Computed values

A (110) slab of CdAu₂Ca (around 7 angstroms thick, outermost calcium swapped out for indium) was studied in DFT (r2SCAN), where its electron work function equals 4.4 eV. A neutral vacancy on the tantalum sublattice (4-fold site) in pentatantalum trisilicide (Ta₅Si₃) (space group Fmmm) (supercell size: 32 atoms, chemical potential limit: Si-rich) was studied in MACE-MPA-0 (machine-learned potential), where its formation enthalpy equals 1.3 eV.